Task: estimate the r2SCAN+U result for LaMnO4 in I41/amd (at 600 K).
Answer: lattice thermal conductivity within one 100 nm grain (a) 2.9 W/(m K), lattice thermal conductivity within one 100 nm grain (b) 2.9 W/(m K) and lattice thermal conductivity within one 100 nm grain (c) 4.1 W/(m K)

Q: What does r2SCAN meta-GGA give for γ-P₃N₅ (T = 600 K)?
A: The lattice thermal conductivity within one 100 nm grain (a) is 51 W/(m K), the lattice thermal conductivity within one 100 nm grain (b) is 9.8 W/(m K) and the lattice thermal conductivity within one 100 nm grain (c) is 8.0 W/(m K).

Q: What does r2SCAN meta-GGA give for β-Hf₂O(PO₄)₂ (T = 600 K)?
A: The lattice thermal conductivity within one 100 nm grain (a) is 3.0 W/(m K), the lattice thermal conductivity within one 100 nm grain (b) is 2.2 W/(m K) and the lattice thermal conductivity within one 100 nm grain (c) is 2.3 W/(m K).

Task: estimate the r2SCAN meta-GGA result for GaAlS₃ in Cc, monoclinic (T = 300 K).
Answer: lattice thermal conductivity within one 100 nm grain (a) 4.2 W/(m K), lattice thermal conductivity within one 100 nm grain (b) 3.3 W/(m K) and lattice thermal conductivity within one 100 nm grain (c) 5.5 W/(m K)

Q: What does r2SCAN+rVV10 give for Ba2GaGeN in P21/m (at 300 K)?
A: The lattice thermal conductivity within one 100 nm grain (a) is 1.4 W/(m K), the lattice thermal conductivity within one 100 nm grain (b) is 2.9 W/(m K) and the lattice thermal conductivity within one 100 nm grain (c) is 1.3 W/(m K).

Q: What does r2SCAN meta-GGA give for RhF₃ in R-3c, rhombohedral (T = 300 K)?
A: The lattice thermal conductivity within one 100 nm grain (a) is 13 W/(m K), the lattice thermal conductivity within one 100 nm grain (b) is 13 W/(m K) and the lattice thermal conductivity within one 100 nm grain (c) is 20 W/(m K).

Task: estimate the r2SCAN+U result for MnCrF₅ in C2/c, monoclinic (T = 300 K).
Answer: lattice thermal conductivity within one 100 nm grain (a) 2.4 W/(m K), lattice thermal conductivity within one 100 nm grain (b) 1.2 W/(m K) and lattice thermal conductivity within one 100 nm grain (c) 2.0 W/(m K)

Task: estimate the r2SCAN meta-GGA result for Mg₆Sn₂Ge in Immm, orthorhombic (T = 300 K).
Answer: lattice thermal conductivity within one 100 nm grain (a) 3.8 W/(m K), lattice thermal conductivity within one 100 nm grain (b) 3.4 W/(m K) and lattice thermal conductivity within one 100 nm grain (c) 3.1 W/(m K)

Q: What does r2SCAN meta-GGA give for stannite Cu2MnSnSe4 in I-42m (at 300 K)?
A: The lattice thermal conductivity within one 100 nm grain (a) is 2.3 W/(m K), the lattice thermal conductivity within one 100 nm grain (b) is 2.3 W/(m K) and the lattice thermal conductivity within one 100 nm grain (c) is 2.0 W/(m K).

Task: estimate the r2SCAN+U result for Ba3Fe3NbSi2O14 in P321 (at 600 K).
Answer: lattice thermal conductivity within one 100 nm grain (a) 1.2 W/(m K), lattice thermal conductivity within one 100 nm grain (b) 1.2 W/(m K) and lattice thermal conductivity within one 100 nm grain (c) 1.5 W/(m K)

Task: estimate the r2SCAN meta-GGA result for Ca₂CuO₂F₂ in I4/mmm, tetragonal (T = 300 K).
Answer: lattice thermal conductivity within one 100 nm grain (a) 6.9 W/(m K), lattice thermal conductivity within one 100 nm grain (b) 6.9 W/(m K) and lattice thermal conductivity within one 100 nm grain (c) 4.2 W/(m K)

Q: What does r2SCAN meta-GGA give for Ca₅SnS₆ in C2/m, monoclinic (T = 600 K)?
A: The lattice thermal conductivity within one 100 nm grain (a) is 2.0 W/(m K), the lattice thermal conductivity within one 100 nm grain (b) is 1.9 W/(m K) and the lattice thermal conductivity within one 100 nm grain (c) is 2.0 W/(m K).